PET-OMAD-S (machine-learned potential) gives Pb5S3Se2 (R-3m) a volume per atom of 26.8 Å³/atom. LDA predicts that rhombohedral InGaAsSb (R3m) has a volume per atom of 27.7 Å³/atom.